Simulation summary

Within DFT-r2SCAN, rhombohedral IrCuO$_2$ (R$\bar{3}$m) is found to have a mass density of 9.78 g/cm3, a signed distance to the hull of all other phases (positive above) of 174 meV per atom and an E$_{coh}$ per atom of 4.74 eV/atom.

Within DFT-r2SCAN, orthorhombic Li$_2$Ge$_2$O$_5$ (Pmn2$_1$) is found to have a mass density of 4.26 g/cm3 and an E$_{coh}$ per atom of 4.78 eV/atom.

Within DFT-r2SCAN, Ag2ZnGeS4 (I-42m) is found to have a mass density of 4.67 g/cm3, a signed distance to the hull of all other phases (positive above) of 30 meV per atom and an E$_{coh}$ per atom of 3.32 eV/atom. As measured, Ag2ZnGeS4 (tetragonal) has a density of 4.6799 g/cm³ (calculated from X-ray cell).

Within DFT-r2SCAN, rhombohedral AuBaLi$_6$ (R$\bar{3}$m) is found to have a mass density of 3.25 g/cm3, a signed distance to the hull of all other phases (positive above) of 52 meV per atom, an E$_{coh}$ per atom of 2.02 eV/atom and a density of states at the Fermi energy of 0.46 per eV per atom.

Within r²SCAN+U, monoclinic MnF$_3$ (C2/c) is found to have a mass density of 3.67 g/cm3 and a signed distance to the hull of all other phases (positive above) of -93 meV per atom. As measured, it has a density of 3.701 g/cm³ (monoclinic, VF3 type, powder, 291 K, X-ray diffraction).

Within DFT-r2SCAN, rhombohedral MnMo$_6$ (R$\bar{3}$) is found to have a mass density of 9.76 g/cm3, an E$_{coh}$ per atom of 5.23 eV/atom and a density of states at the Fermi energy of 0.639 per eV per atom.

Within DFT-r2SCAN, tetragonal HgIrLu$_2$ (P4/mmm) is found to have a mass density of 14.58 g/cm3, a signed distance to the hull of all other phases (positive above) of -9 meV per atom, an E$_{coh}$ per atom of 4.85 eV/atom and a density of states at the Fermi energy of 0.58 per eV per atom.

Li2PtAu (I4/mmm) was studied in r²SCAN+rVV10, where its mass density equals 12.19 g/cm3, its signed distance to the hull of all other phases (positive above) equals 27 meV per atom, its E$_{coh}$ per atom equals 3.81 eV/atom and its density of states at the Fermi energy equals 0.25 per eV per atom.